First-principles data

[r²SCAN+rVV10] ThReB (P-6m2): magnetic moment per atom = 0.0 Bohr magnetons per atom